Simulation summary

## α-cristobalite SiO2(101) with a single-silanol density of 4.9 nm⁻², reaction O-H* + O-AlMe2* → (O)2AlMe* + CH4 (later ligand exchange; following O-H* + AlMe3 → O-AlMe2* + CH4; the grafted Al is bonded to one O and one OH of the surface), periodic cell with a 1.63 nm² cross section
r2SCAN+rVV10 results
remark: not checked against measurements
ΔE_rxn (to separated products): -0.67 eV
reaction energy to the infinitely separated products, at the most favorable site found: -0.82 eV
E_adsorbed products − E_reactants, before desorption: -0.90 eV
energy required to desorb the gaseous product: 0.23 eV